First-principles data

trigonal RuAgF$_6$ (ruthenium silver fluoride) (P$\bar{3}$1c, trigonal) by r2SCAN+D3(BJ) → maximum local spin moment 1.789 μ_B